First-principles data

According to r2SCAN+rVV10, orthorhombic Pb2YAgTe4 (lead yttrium silver telluride) in No. 65 has a magnetic moment of 0.00 μB per atom.
At the r²SCAN level, NiBe2 in R3m shows a magnetic moment of 0.00 μB per atom.
At the r²SCAN level, rhombohedral ZrGe3As4 in No. 166 shows a magnetic moment of 0.00 μB per atom.
According to r²SCAN, orthorhombic BaHfSe3 (barium hafnium selenide) in No. 61 has a magnetic moment of 0.00 μB per atom.
According to r²SCAN, rhombohedral Ti10Ta5C12 (titanium tantalum carbide) in No. 146 has a magnetic moment of 0.00 μB per atom.
According to r2SCAN+rVV10, tetragonal K6InP2 (potassium indium phosphide) in No. 140 has a magnetic moment of 0.00 μB per atom.
At the r²SCAN level, rhombohedral InGeSe in No. 166 shows a magnetic moment of 0.00 μB per atom.
According to r²SCAN, Be3V2O8 in R3 has a magnetic moment of 0.00 μB per atom.
According to r²SCAN, tetragonal Cu3VO4 (copper vanadium oxide) in No. 121 has a magnetic moment of 0.00 μB per atom.
According to r²SCAN, Sc8O7 in Fm-3m has a magnetic moment of 0.00 μB per atom.
At the r²SCAN level, tetragonal V5Ge3 (vanadium germanide) in No. 140 shows a magnetic moment of 0.00 μB per atom.
According to r²SCAN, monoclinic CdZnP4 (cadmium zinc phosphide) in No. 7 has a magnetic moment of 0.00 μB per atom.
According to r²SCAN, monoclinic Sc6ZrN7 (scandium zirconium nitride) in No. 12 has a magnetic moment of 0.00 μB per atom.
At the r²SCAN level, Ti4Ta3N8 in P-1 shows a magnetic moment of 0.00 μB per atom.
At the r²SCAN level, tetragonal Ta2MoO6 (tantalum molybdenum oxide) in No. 136 shows a magnetic moment of 0.00 μB per atom.
At the r²SCAN level, Ni5Si3 in Amm2 shows a magnetic moment of 0.00 μB per atom.
According to r²SCAN, trigonal Ag3In2O4 (silver indium oxide) in No. 164 has a magnetic moment of 0.00 μB per atom.
According to r2SCAN+rVV10, trigonal La4Mg2P3S2 in No. 164 has a magnetic moment of 0.00 μB per atom.
According to r²SCAN, orthorhombic HfSi2 (hafnium silicide) in No. 70 has a magnetic moment of 0.00 μB per atom.
According to r²SCAN, orthorhombic LiSc2O3 (lithium scandium oxide) in No. 71 has a magnetic moment of 0.00 μB per atom.
At the r2SCAN+rVV10 level, trigonal In4C6Te5 in No. 156 shows a magnetic moment of 0.00 μB per atom.
According to r²SCAN, orthorhombic CdAs2 (cadmium arsenide) in No. 20 has a magnetic moment of 0.00 μB per atom.
At the HSEsol level, monoclinic LaTaO4 (lanthanum tantalum oxide) in No. 15 shows a magnetic moment of 0.00 μB per atom.
At the r²SCAN level, Nb2V4Si5 in Ibam shows a magnetic moment of 0.00 μB per atom.
According to r2SCAN+rVV10, trigonal K2Cd2W2Te4Br3Cl3 in No. 147 has a magnetic moment of 0.00 μB per atom.
At the r²SCAN level, tetragonal MgSnTeO6 in No. 102 shows a magnetic moment of 0.00 μB per atom.
At the r²SCAN level, RbAsP2O7 in P-1 shows a magnetic moment of 0.00 μB per atom.
At the r²SCAN level, tetragonal Sr8MnGe (strontium manganese germanide) in No. 129 shows a magnetic moment of 0.03 μB per atom.
According to r²SCAN, Cs8Pt in I4/m has a magnetic moment of 0.00 μB per atom.
At the r²SCAN level, ZnBe15O16 in P3m1 shows a magnetic moment of 0.00 μB per atom.
At the r²SCAN level, RbTcN2 in Fd-3m shows a magnetic moment of 0.00 μB per atom.
At the r²SCAN level, hexagonal HfTaP2 (hafnium tantalum phosphide) in No. 194 shows a magnetic moment of 0.00 μB per atom.